DFT results

formula; symmetry; system; functional; lowest optical phonon at the zone centre (negative if imaginary) [cm⁻¹]; mean electronic relative permittivity; long-wavelength refractive index (mean over directions); experiment
O₄TiZr; Cmmm; +0.8% biaxial strain in the (100) plane; DFT-PBE; -240.1; 6.471; 2.544; O4TiZr (Pbcn): refractive index = 2.2 (film, at 500 nm)